{"compound": "Al on Si sites of the (011) twin boundary in the C54 polymorph of TiSi2", "system": "3.53 nm⁻² solute, setting a < b < c", "method": "r²SCAN", "remark": "the solute's site lies off the boundary plane", "minimum Al-Si distance [Å]": 2.52, "minimum Al-Ti distance [Å]": 2.64, "q_Bader(Al solute) [e]": 0.96, "expansion normal to the boundary relative to the clean boundary [Å]": 0.08}